First-principles data

A C atom (bonded to O and W, and to Si of the surface) of intact adsorbed W(CO)6 on bare NiSi(010), in the setting Pnma, whose b is the shortest axis (coverage 0.89 per nm²) was studied in RPBE ΔSCF on r2SCAN+rVV10 geometries (remark: its lab check passed, but had no case like this; the thin slab distorts; the surface is metastable, as it has a lower form; a bond of the surface opens), where its C 1s core-level binding energy relative to E_F (calibrated against one experimental peak) equals 284.31 eV. the reaction BN(C(CH3)(NCH(CH3)2))(CH(CH3)2)* → iPr-amd* + B* on Cu(111) (iPr-amd: N,N'-diisopropylacetamidinate) was studied in rev-vdW-DF2 (remark: not checked against measurements), where its ΔE_r (each adsorbed species calculated separately) equals 2.03 eV. CH3CHOH adsorbed on Rh(111) was studied in rev-vdW-DF2 (remark: this method missed its lab check), where its formation energy relative to CH4(g), H2O(g) and H2(g) equals 1.30 eV. Within CCSD(T)//ωB97X-D3(BJ), the gas-phase dissociative electron attachment e⁻ + ScCl2(SMe) → ScCl2 + SMe⁻ (remark: not checked against measurements) is found to have a thermodynamic energy threshold E_thr at 0 K of 2.21 eV. Within DFT-r2SCAN, B on C's site next to interstitial H in 4H-SiC (P63mc) (4H polytype, charge 0, Cs symmetry, local vibrational mode: the 2nd highest of 2, a bend or wag of H across its bond to B) is found to have a harmonic frequency of 1550 cm⁻¹ and a harmonic wavenumber with deuterium substituted for the hydrogen atom of the defect of 1128 cm⁻¹. hydrolysis of the Si–N bond in the SiCN cluster model Si(NH2)3-N(CH3)SiH3 by H2O in aqueous solution (3 further explicit waters, in pure water, associative path) was studied in r2SCAN-D4/SMD//B3LYP-D4 (remark: this method missed its lab check; probably overstates the barrier, as another protonated group would leave first; ωB97M-V's Si-N barriers are far below those from measured etch rates), where its effective activation Gibbs energy at 25 °C (maximum rise above the lowest preceding minimum, reactants and off-path minima included) equals 94.9 kJ/mol and its per-bond log10 TST rate (rate in s⁻¹) in water alone at T = 25 °C equals -3.8. Within RPBE on r2SCAN geometries, vacancy-assisted Co migration in cubic NbC (#225) (on C's site, paired with a vacancy of C) (remark: not checked against measurements; the ideal crystal is unstable in this method) is found to have a solute–vacancy binding energy (positive = attractive) of 0.01 eV. Within DFT-PBEsol, P42/nmc tetragonal Hf0.5Zr0.5O2, Al on 12.5% of cation sites, compensating O vacancies on 3.12% of O sites (clamped to the polar phase's (111) plane at 0% biaxial strain, in its own lowest orientation, one quasi-random Hf14Zr14Al4O62 cell) (remark: not checked against measurements; the tetragonal cell is distorted, and is tetragonal only on average) is found to have a mean electronic dielectric constant of 5.09. The reaction Si-N + CH3OH → Si-OCH3 + H-N of one molecule with one Si-N bond in hydrogenated amorphous silicon carbonitride (SiCN:H) with 39% H (modelled as Si36N22C28H54) (at one 1.79 Å bond picked for a low product, with the attacked Si bonded to 4 N, and the leaving N to 3 Si at angles of 112° and 127° to the bond) was studied in r2SCAN+rVV10 (remark: barely checked against measurements; the glass is a bond-switching model; probably about 0.2 eV too low, to judge by coupled cluster on molecules), where its transition state energy E_TS (referenced to the free gas and pristine glass) equals 3.26 eV and its activation energy relative to the molecule's lowest-energy state next to the bond equals 3.80 eV. The point defect Ni_Zn in ZnO (charge +1, 3 unpaired electrons, no free-carrier scattering, 1e20 defects/cm³, averaged over directions) was studied in HSE06 (partly with r2SCAN force constants) + T-matrix and Boltzmann transport (remark: the same calculation in r2SCAN missed its lab check on dopants that give free carriers; the defect's scattering is probably a little low; leaves out scattering by the defect's spin or reorientation), where its reduction in lattice thermal conductivity at 300 K equals 8.2 % and its Δ(1/κ) at 300 K equals 1.6 m K/kW. Within rev-vdW-DF2, the elementary step SiBr2N(CH3)2* → SiBrN(CH3)2* + Br* on the Si-terminated (210) surface of TiSi (cell with b < c < a) (remark: not checked against measurements) is found to have a ΔE_r (each adsorbed species calculated separately) of -0.28 eV. Within RPBE//rev-vdW-DF2, the surface reaction cyclo[CH2CH2CH2CHCH2CH2CHCH](ads) → cod(ads) + H(ads) on Ir(211) (cod: 1,5-cyclooctadiene) (remark: not checked against measurements) is found to have a ΔE_r (each adsorbed species calculated separately) of -0.70 eV.